We ran r2SCAN meta-GGA on an added fluorine atom in amorphous Cu50Ta50 (averaged over cells, excluding ZPE) (remark: not checked against measurements; for H in metallic glasses such barriers are mostly above the measured ones; a learned potential made the glass) and found that its activation energy of permeability (per atom, from F2 gas) is -1.06 eV and its diffusion activation energy is 1.52 eV. We ran rev-vdW-DF2 on adsorbed H2 on CoAl(110) (mixed Al/Co termination, H precoverage 6.6 nm⁻²) (A = 0.91 nm²) (remark: this method missed its lab check on clean surfaces; a stray imaginary mode, so a lower structure may lie near; an adsorbed state may be short-lived; only a state on top of the layer, and a chemisorbed one may have been missed) and found that its energy of adsorption (negative = exothermic) is -0.05 eV.